First-principles data

r2SCAN meta-GGA run on RuIr₂Ga₃ (space group No. 65) finished: mean Bader basin volume (Ru) = 15.8 Å³, mean Bader basin volume (Ir) = 18.1 Å³, mean Bader basin volume (Ga) = 10.0 Å³
r²SCAN+rVV10 run on tetragonal CsAuCl₃ perovskite finished: mean Bader charge (Cs) = 0.89 e, mean Bader charge (Au) = 0.63 e, mean Bader charge (Cl) = -0.50 e
r²SCAN+rVV10 run on C₈H₁₆Br₄S₄Sn (space group No. 63) finished: mean Bader basin volume (Sn) = 15.4 Å³, mean Bader basin volume (C) = 8.6 Å³, mean Bader basin volume (H) = 5.6 Å³, mean Bader basin volume (S) = 24.5 Å³, mean Bader basin volume (Br) = 37.1 Å³
r²SCAN+U run on Li3Cr2(CO3)2(PO4)2 (space group P1) finished: hole mass (at 10° from [10−1]) = 6.1 m_e, hole mass (at 10° from the normal to the ac plane) = 16 m_e, hole mass (at 25° from [101]) = 37 m_e
r2SCAN meta-GGA run on Ca2IrInC (space group P4/mmm) finished: states at Fermi level with spin-orbit coupling = 0.23 per eV per atom
r²SCAN+U+rVV10 shifted to the HSE06 gap run on VBrCl (space group No. 156) finished: refractive index at long wavelengths = 1.92, electronic permittivity = 3.70, refractive index at 589 nm = 1.96, birefringence at long wavelengths = 0.069, birefringence at 589 nm = 0.079, Abbe number = 33
r²SCAN+U run on Ge₂MoO₆ (space group No. 15) finished: mean electron mass = 4.10 electron masses
r2SCAN meta-GGA run on PrPdSn (space group No. 62) finished: states at the Fermi level per eV per atom of its element (Pr 5d) = 0.78, states at the Fermi level per eV per atom of its element (Pd 4d) = 0.32, states at the Fermi level per eV per atom of its element (Sn 5s) = 0.034, states at the Fermi level per eV per atom of its element (Sn 5p) = 0.69
r²SCAN+U run on Tl3TiF6 (space group Immm) finished: mean Bader basin volume (Tl) = 31.1 Å³, mean Bader basin volume (Ti) = 8.0 Å³, mean Bader basin volume (F) = 15.7 Å³
r2SCAN meta-GGA run on MgHfNiRh (space group No. 216) finished: interband ε2 (0.5 eV) = 65, interband ε2 (0.75 eV) = 43, interband ε2 (1 eV) = 18, interband ε2 (1.25 eV) = 12, interband ε2 (1.5 eV) = 8.7, interband ε2 (2 eV) = 8.3
r2SCAN meta-GGA run on Cs₃ReCl₂F₆ (space group No. 12) finished: electron density of states mass = 16 m_e, effective density of conduction states at 300 K = 1.6e+21 per cm³, distance to the next conduction band of its spin = 4.22 eV, distance to the conduction bottom of the other spin = 0.83 eV, hole mass = 43 m_e, hole density of states mass = 11 m_e
r2SCAN meta-GGA run on Y₃RuIn₂ (space group No. 65) finished: volume = 24 Å³ per atom